Computed values

Q: What does DFT-PBEsol give for orthorhombic BaSrTi2O6 in Amm2 (under 2 GPa)?
A: The longest distance from Sr to its first shell of neighbours is 2.866 Å and the change in volume is -1.317 %.